DFT results

[DFT-PBEsol] L12 ZrAl3 (Pm-3m) (remark: doubtful): mean Fermi velocity = 7.108 10⁵ m/s
[HISS] Zr2SnB (No. 166) (remark: doubtful): mean Fermi velocity = 7.335 10⁵ m/s